Crystal; System; Theory; min. nonbonded d(P···H), P in adsorbate, H in surface [Å]; Largest Δr(P–H) upon adsorption [Å]
PH3 on beta-Si3N4 (10-10) having 4.5 NH2/nm² plus 4.5 NH/nm²; coverage 0.76 per nm², intact; r2SCAN+rVV10; 2.93; 0.002